DFT results

compound & case & functional & remark & result \\
\hline
the gas-phase dissociative ionization e⁻ + V(NH2)4 → V(NH2)3 + NH2⁺ + 2 e⁻ & - & r2SCAN-D4//ωB97X-D3(BJ) & not checked against measurements & thermochemical threshold energy at 0 K 14.50 eV \\
underdense amorphous InGaZnO$_{4}$ of density 4.75 g/cm³ & O atom (bonded to 2 In and 1 Zn; 3.04 Å from the defect) at an O vacancy holding two H (charge 0; as two H on metals; the missing O was bonded to 2 In and 1 Ga; nearest metals Ga at 1.9 Å, In at 2.3 Å, In at 2.3 Å, In at 3.5 Å and Zn at 4.0 Å) & DFT (r2SCAN) & not checked against measurements; a learned potential made the glass; with the core hole its sign may differ & initial-state O 1s binding-energy shift (relative to its element's mean in the defect-free film) -0.08 eV; initial-state O 1s binding-energy shift (relative to the same atom without the defect) 0.30 eV \\